DFT results

With TM, we obtain for Hf6Zr2CN7 (space group Pmmm) an electronic DOS in a window of about ±0.4 eV centered on the Fermi energy of 0.278 states/eV per atom.